DFT results

## TiHfLaKO$_{6}$ [#25], 2/2 SL
optB88-vdW results
mean atomic volume: 13.1 A^3/atom

## Cu$_{4}$Ni$_{2}$IrCo [#6], 1/1 SL
PBE results
mean atomic volume: 12.0 A^3/atom

## ordered Al$_{0.5}$Ga$_{0.5}$N [#31], 4/4 SL
PBE results
mean atomic volume: 11.2 A^3/atom

## ordered Zn$_{0.5}$Cd$_{0.5}$Te [#156], 4/4 SL
PBE results
mean atomic volume: 32.9 A^3/atom

## ordered Mo$_{0.5}$W$_{0.5}$O$_{3}$ [#99], 1/1 SL
PET-MAD-S 1.6 (machine-learned potential) results
mean atomic volume: 14.1 A^3/atom

## InBSb2 [P-4m2]
PBE+D3(BJ) results
mean atomic volume: 25.9 A^3/atom

## Ag3Au3Sn2 [P-6m2]
PET-OMAD-S (machine-learned potential) results
mean atomic volume: 18.3 A^3/atom

## RhCo [#123], 1/1 SL
PBE results
mean atomic volume: 12.6 A^3/atom

## Ni$_{2}$Co$_{2}$FeMn [#99], 1/1 SL
PET-OMat-S (machine-learned potential) results
mean atomic volume: 11.1 A^3/atom

## SnTaBa$_{2}$O$_{6}$ [#225], 1/1 SL
PBEsol results
mean atomic volume: 14.9 A^3/atom

## GaAlInN$_{3}$ [#25], 2/2 SL
PBEsol results
mean atomic volume: 12.5 A^3/atom

## HfMoV2O8 [C222], 2 + 2 superlattice
PBEsol results
mean atomic volume: 12.0 A^3/atom